YZnNpO6 in P-31c by r2SCAN with spin–orbit coupling → energy separation of the spin-split valence bands 0.00 meV, linear-in-k valence-band spin-splitting parameter 0.00 eV Å, spin splitting of the conduction band 0.00 meV, spin-splitting coefficient α for conduction electrons 0.00 eV Å
CsRe3O6F10 in P-1 by r2SCAN with spin–orbit coupling → energy separation of the spin-split valence bands 0.00 meV, linear-in-k valence-band spin-splitting parameter 0.00 eV Å, spin splitting of the conduction band 0.00 meV, spin-splitting coefficient α for conduction electrons 0.00 eV Å
Ca2MgPoO6 in P21/c by r2SCAN with spin–orbit coupling → energy separation of the spin-split valence bands 0.00 meV, linear-in-k valence-band spin-splitting parameter 0.00 eV Å, spin splitting of the conduction band 0.00 meV, spin-splitting coefficient α for conduction electrons 0.00 eV Å
genthelvite (Zn4Be3Si3O12S) by r2SCAN with spin–orbit coupling → energy separation of the spin-split valence bands 0.00 meV, spin splitting of the conduction band 0.00 meV
Na3IrF6 in #14 by r2SCAN with spin–orbit coupling → energy separation of the spin-split valence bands 0.00 meV, linear-in-k valence-band spin-splitting parameter 0.00 eV Å, spin splitting of the conduction band 0.00 meV, spin-splitting coefficient α for conduction electrons 0.00 eV Å
K2SBr2Cl4 in #87 by r2SCAN with spin–orbit coupling → energy separation of the spin-split valence bands 0.00 meV, linear-in-k valence-band spin-splitting parameter 0.00 eV Å, spin splitting of the conduction band 0.00 meV, spin-splitting coefficient α for conduction electrons 0.00 eV Å
N2S3O2 in #15 by r2SCAN with spin–orbit coupling → energy separation of the spin-split valence bands 0.00 meV, linear-in-k valence-band spin-splitting parameter 0.00 eV Å, spin splitting of the conduction band 0.00 meV, spin-splitting coefficient α for conduction electrons 0.00 eV Å
NaSbSe2 in #15 by r2SCAN with spin–orbit coupling → energy separation of the spin-split valence bands 0.00 meV, linear-in-k valence-band spin-splitting parameter 0.00 eV Å, spin splitting of the conduction band 0.00 meV, spin-splitting coefficient α for conduction electrons 0.00 eV Å
KMgAuTe2 in #67 by r2SCAN with spin–orbit coupling → energy separation of the spin-split valence bands 0.00 meV, linear-in-k valence-band spin-splitting parameter 0.00 eV Å, spin splitting of the conduction band 0.00 meV, spin-splitting coefficient α for conduction electrons 0.00 eV Å
FrLiSO3·2H2O in #8 by r2SCAN with spin–orbit coupling → energy separation of the spin-split valence bands 6 meV, spin splitting of the conduction band 1 meV, spin-splitting coefficient α for conduction electrons 0.05 eV Å
LaCu3Co4O12 in Im-3 by r2SCAN with spin–orbit coupling → energy separation of the spin-split valence bands 0.00 meV, linear-in-k valence-band spin-splitting parameter 0.00 eV Å, split-off gap in the conduction band 0.031 eV, spin splitting of the conduction band 0.00 meV, spin-splitting coefficient α for conduction electrons 0.00 eV Å
Ca3Ga2Sn2SiO12 in #142 by r2SCAN with spin–orbit coupling → energy separation of the spin-split valence bands 0.00 meV, linear-in-k valence-band spin-splitting parameter 0.00 eV Å, spin splitting of the conduction band 0.00 meV, spin-splitting coefficient α for conduction electrons 0.00 eV Å
Sr2MgMoO6 in I4/m by r2SCAN with spin–orbit coupling → energy separation of the spin-split valence bands 0.00 meV, linear-in-k valence-band spin-splitting parameter 0.00 eV Å, spin splitting of the conduction band 0.00 meV, spin-splitting coefficient α for conduction electrons 0.00 eV Å
ordered KBr0.2Cl0.8 in #12 by r2SCAN with spin–orbit coupling → energy separation of the spin-split valence bands 0.00 meV, linear-in-k valence-band spin-splitting parameter 0.00 eV Å, spin splitting of the conduction band 0.00 meV, spin-splitting coefficient α for conduction electrons 0.00 eV Å
C7H5BrO3 in P-1 by r2SCAN with spin–orbit coupling → energy separation of the spin-split valence bands 0.00 meV, linear-in-k valence-band spin-splitting parameter 0.00 eV Å, spin splitting of the conduction band 0.00 meV, spin-splitting coefficient α for conduction electrons 0.00 eV Å
RbTlHgCl6 in #149 by r2SCAN with spin–orbit coupling → energy separation of the spin-split valence bands 3 meV, spin splitting of the conduction band 0.00 meV